DFT results

compound  space group  functional  result
Y3Co4B4N3  I4/mmm  r²SCAN  Y 4d PDOS at E_F (states/eV/Y atom) 0.14; Co 3d PDOS at E_F (states/eV/Co atom) 0.59; B 2p PDOS at E_F (states/eV/B atom) 0.040; N 2p PDOS at E_F (states/eV/N atom) 0.021
AgTi4S8  R-3m  r²SCAN  Ag 4d PDOS at E_F (states/eV/Ag atom) 0.050; Ti 3d PDOS at E_F (states/eV/Ti atom) 1.22; S 3p PDOS at E_F (states/eV/S atom) 0.11
Sc12CuIn3  P4/mmm  r²SCAN  Sc 3d PDOS at E_F (states/eV/Sc atom) 0.83; Cu 3d PDOS at E_F (states/eV/Cu atom) 0.13; In 5s PDOS at E_F (states/eV/In atom) 0.005; In 5p PDOS at E_F (states/eV/In atom) 0.18
W3Mo5  Im-3m  r²SCAN  W 5d PDOS at E_F (states/eV/W atom) 0.31; Mo 4d PDOS at E_F (states/eV/Mo atom) 0.46
YScAu2Ga2  P-3m1  r²SCAN  Y 4d PDOS at E_F (states/eV/Y atom) 0.59; Sc 3d PDOS at E_F (states/eV/Sc atom) 0.48; Au 5d PDOS at E_F (states/eV/Au atom) 0.074; Ga 4s PDOS at E_F (states/eV/Ga atom) 0.009; Ga 4p PDOS at E_F (states/eV/Ga atom) 0.30
Hf5Co6Zn  Immm  r²SCAN  Hf 5d PDOS at E_F (states/eV/Hf atom) 0.35; Co 3d PDOS at E_F (states/eV/Co atom) 0.15; Zn 3d PDOS at E_F (states/eV/Zn atom) 0.006
Zn8Ga  I4/mmm  r²SCAN  Zn 3d PDOS at E_F (states/eV/Zn atom) 0.009; Ga 4s PDOS at E_F (states/eV/Ga atom) 0.067; Ga 4p PDOS at E_F (states/eV/Ga atom) 0.34
CaMgZn  Pbcm  r²SCAN  Ca 3d PDOS at E_F (states/eV/Ca atom) 0.55; Zn 3d PDOS at E_F (states/eV/Zn atom) 0.003
Y4As3Te  Pmmm  r2SCAN+rVV10  Y 4d PDOS at E_F (states/eV/Y atom) 0.38; As 4s PDOS at E_F (states/eV/As atom) 0.002; As 4p PDOS at E_F (states/eV/As atom) 0.063; Te 5s PDOS at E_F (states/eV/Te atom) 0.002; Te 5p PDOS at E_F (states/eV/Te atom) 0.064
Cs2RhBr6  Fm-3m  r2SCAN+rVV10  Rh 4d PDOS at E_F (states/eV/Rh atom) 1.71; Br 4p PDOS at E_F (states/eV/Br atom) 0.39
SrZn2Al6  P4/mmm  r²SCAN  Sr 4d PDOS at E_F (states/eV/Sr atom) 0.50; Zn 3d PDOS at E_F (states/eV/Zn atom) 0.010; Al 3p PDOS at E_F (states/eV/Al atom) 0.34
BaMgPtAl  R3m  r²SCAN  Ba 5d PDOS at E_F (states/eV/Ba atom) 0.71; Pt 5d PDOS at E_F (states/eV/Pt atom) 0.19; Al 3p PDOS at E_F (states/eV/Al atom) 0.57